Computed values

Crystal; Symmetry; Theory; Volume [Å³/atom]
orthorhombic TiSnS4; No. 74; PET-OMat-S (machine-learned potential); 22.3